Computed values

O absorbed interstitially just under the (111) surface of Pt, O coverage of 2.1 atoms/nm², most favorable site at most 2.15 Å beneath the surface / rev-vdW-DF2 / vibrational frequency of O in the fixed host (lowest of three modes): 393 cm⁻¹ / vibrational frequency of O in the fixed host (middle of three modes): 476 cm⁻¹ / vibrational frequency of O in the fixed host (highest of three modes): 479 cm⁻¹
additional O atom in a-Ir45Ta55, in one cell, at the highest saddle of the easiest endless path, with nearby atoms Ta 2.01, Ta 2.04, Ta 2.12, Ir 2.21 Å away / DFT (r2SCAN) (remark: a learned potential made the glass; no mode is imaginary here, as the unstable one also moves the host) / vibrational frequency of O in the fixed host (lowest of three modes): 268 cm⁻¹ / vibrational frequency of O in the fixed host (middle of three modes): 414 cm⁻¹ / vibrational frequency of O in the fixed host (highest of three modes): 537 cm⁻¹
additional O atom in a-TiSi, in one cell, at the highest saddle of the easiest endless path, with nearby atoms Si 1.70, Ti 2.05, Ti 2.21, Ti 2.44 Å away / DFT (r2SCAN) (remark: a learned potential made the glass; no mode is imaginary here, as the unstable one also moves the host) / vibrational frequency of O in the fixed host (lowest of three modes): 156 cm⁻¹ / vibrational frequency of O in the fixed host (middle of three modes): 371 cm⁻¹ / vibrational frequency of O in the fixed host (highest of three modes): 573 cm⁻¹
adsorbed O atom on Al3Sc(111) with mixed Al–Sc termination, adsorbate density 10.3 O nm⁻² (9/cell), lowest-energy position of the weakest-bound atom, remaining adsorbates on the surface / rev-vdW-DF2 (remark: the layer reconstructs the surface, and other reconstructions may be lower) / vibrational frequency of O in the fixed host (lowest of three modes): 328 cm⁻¹ / vibrational frequency of O in the fixed host (middle of three modes): 436 cm⁻¹ / vibrational frequency of O in the fixed host (highest of three modes): 660 cm⁻¹
atomic O on the Ni-terminated δ-Ni2Si(100) surface, axes b < a < c, the most weakly bound atom of an adsorbed layer of 9.6 O atoms/nm² (5 per cell), with the others left on the surface, most stable site / rev-vdW-DF2 (remark: metastable, as a structure with another adatom moved lies lower) / vibrational frequency of O in the fixed host (lowest of three modes): 164 cm⁻¹ / vibrational frequency of O in the fixed host (middle of three modes): 491 cm⁻¹ / vibrational frequency of O in the fixed host (highest of three modes): 770 cm⁻¹
subsurface interstitial O under the ferromagnetic Co(0001) surface, 2.1 O atoms/nm², most stable site 2.15 to 4.3 Å deep / rev-vdW-DF2 / vibrational frequency of O in the fixed host (lowest of three modes): 484 cm⁻¹ / vibrational frequency of O in the fixed host (middle of three modes): 492 cm⁻¹ / vibrational frequency of O in the fixed host (highest of three modes): 496 cm⁻¹
O* on Si-terminated Mo3Si(110), adsorbate density 4.4 O nm⁻² (3/cell), lowest-energy position of the weakest-bound atom, remaining adsorbates on the surface / rev-vdW-DF2 / vibrational frequency of O in the fixed host (lowest of three modes): 179 cm⁻¹ / vibrational frequency of O in the fixed host (middle of three modes): 415 cm⁻¹ / vibrational frequency of O in the fixed host (highest of three modes): 659 cm⁻¹
TS geometry for migration of atomic oxygen into Cu(110), O coverage 1.8 atoms/nm², between the most stable surface site and the most stable subsurface site up to 2.15 Å deep / rev-vdW-DF2 / vibrational frequency of O in the fixed host (lower of two modes across the path): 319 cm⁻¹ / vibrational frequency of O in the fixed host (higher of two modes across the path): 422 cm⁻¹